DFT results

With HSE06, we obtain for V6NiP (P-3, #147) (remark: doubtful: it includes the strain energy of another functional's geometry) an energy relative to the Pm-3 ordering of -7.477 meV/atom.
Calculations on Ag3PS4 (I-42m, #121) with PBEsol yield a ΔHf of -0.2 eV/atom.